* monoclinic (P21/c) HfO2 with Ba on 3.12% of the cation sites and compensating vacancies on 1.56% of the O sites, clamped to the polar phase's (111) plane at -1% biaxial strain, in its own lowest orientation, one quasi-random Hf31BaO63 cell: LDA (remark: not checked against measurements) energy relative to the polar Pca21 film 50.1 meV per formula unit
* Cl substituting for Ni at the metastable form of the coincidence interface of Si-terminated NiSi2(111) with O-terminated α-quartz SiO2(0001), one solute per 0.88 nm² of interface, lattice-matched at 7:4 surface cells with a 19.1° twist, mismatch strain of 2.4% and 2.4% taken up by SiO2: r²SCAN (remark: not checked against measurements; an idealized interface, with no sites tried inside the SiO2; the partner has distorted; the clean interface may be only metastable; a lower, rearranged form isn't counted; the fracture surfaces are metastable; the conductor would break within itself first; the bare oxygen-rich face may have a lower form) free-surface segregation energy from a substitutional site in bulk NiSi2 (negative if bound) (solute on the NiSi2 fracture surface) -7.18 eV
* gas-phase ion-pair formation e⁻ + WCp2H2 → WCp2H⁺ + H⁻ + e⁻: B2GP-PLYP-D3(BJ)//ωB97X-D3(BJ) (remark: not checked against measurements) thermochemical threshold energy at 0 K 8.61 eV
* rearranged form of α-cristobalite SiO2(101) with NH2, recoil ejection of NH2 from the surface, outward momentum normal to the surface imparted to the entire NH2 moiety, attached via 1 N–Si bond with its N lying 0.89 Å beneath the topmost atom, 1.63 nm² simulation cell, 0 K: HSE06 on r²SCAN geometries (remark: not checked against measurements) frozen-atom removal energy (to take neutral NH2 far away with every atom frozen) 5.24 eV
* BF3/α-Al2O3(0001) adsorption system, fluorinated surface with 15.3 bridging fluorine atoms/nm², non-dissociative adsorption, θ = 0.73 nm⁻²: r²SCAN+rVV10 deformation energy of the surface 0.00 eV, deformation energy of the adsorbate 0.00 eV, interaction energy of the deformed adsorbate and surface -0.26 eV, nonlocal dispersion term of the adsorption energy -0.15 eV, zero-point energy change on adsorption 0.02 eV, highest harmonic wavenumber of the adsorbate 1453 cm-1
* uncharged aqueous species [CrCl2(OH)(H2O)3], spin-3/2 octahedral complex: ωB97M-V/SMD//B3LYP-D4 with 12 explicit outer waters total intrinsic atomic orbital charge on the outer waters 0.19 e
* SOF + F⁺ + 2e⁻ channel in the electron ionization of gas-phase SOF2: CCSD(T)//ωB97X-D3(BJ) (remark: not checked against measurements) thermochemical threshold energy at 0 K 21.31 eV
* Ni5Al3 in Cmmm, Cl on Ni's site, the 2a Ni site, with the a axis shorter than b: PBEsol (remark: not checked against measurements) formation energy relative to that of Cl's most stable site (extreme Ni-rich limit, where a native defect costs no energy) 0.75 eV, formation energy relative to that of Cl's most stable site (extreme Al-rich limit, where a native defect costs no energy) 0.20 eV, formation energy relative to that of Cl's most stable site (chemical potentials midway between their two extremes) 0.29 eV